Simulation summary

With PBEsol on rescaled r2SCAN geometries, we obtain for migration of the N interstitial in osmium (Os) [P6_3/mmc] (remark: the same calculation in r2SCAN missed its lab check on diffusivities; reaching this path from the most stable site may cost more) a migration barrier for diffusion along [001] (without zero-point energy) of 1.15 eV and a migration barrier for diffusion along [001] (with zero-point energy from r2SCAN) of 1.11 eV.

Calculations on C migration by the interstitial mechanism in Ru2Al3 [I4/mmm] with r2SCAN+rVV10 on rescaled r2SCAN geometries (remark: not checked against measurements) yield a migration barrier for diffusion along [001] (without zero-point energy) of 1.98 eV and a migration barrier for diffusion along [001] (with zero-point energy from r2SCAN) of 1.96 eV.

Calculations on migration of the B interstitial in tantalum nitride (TaN) [P-62m] (at the energy minimum B displaces one N atom and sits on its lattice site) with RPBE on rescaled r2SCAN geometries (remark: not checked against measurements) yield a migration barrier for diffusion along [001] (without zero-point energy) of 3.08 eV and a migration barrier for diffusion along [001] (with zero-point energy from r2SCAN) of 3.06 eV.

Calculations on migration of the Ar interstitial in ruthenium dioxide (RuO2) [P4_2/mnm] with r2SCAN+rVV10 on rescaled r2SCAN geometries (remark: not checked against measurements; run without spin, though r2SCAN would give the crystal moments; the small cell strains the interstitial, raising its energy; reaching this path from the most stable site may cost more) yield a migration barrier for diffusion along [001] (without zero-point energy) of 0.51 eV and a migration barrier for diffusion along [001] (with zero-point energy from r2SCAN) of 0.49 eV.